| formula | space group | system | method | D(E) averaged from about 0.2 eV below to about 0.2 eV above E_F [states/eV per atom] | strain energy [meV per atom] | stress in shear [GPa] |
|---|---|---|---|---|---|---|
| tetragonal CuAg2Mo2 | I4mm | +4.5% shear deformation between [100] and [001] | DFT-PBE | 0.769 | 7.998 | 3.654 |